Calculated properties

CaGe2O5 in Pbam
functional: an optimally tuned hybrid (PBE-based, with a spin-orbit correction)
theoretical difference between the minimum direct gap and the fundamental gap with the optimally tuned hybrid functional: 0.00 eV

CaSnN₂ in R3̄m, #166
functional: an optimally tuned hybrid (PBE-based, with a spin-orbit correction)
theoretical difference between the minimum direct gap and the fundamental gap with the optimally tuned hybrid functional: 0.02 eV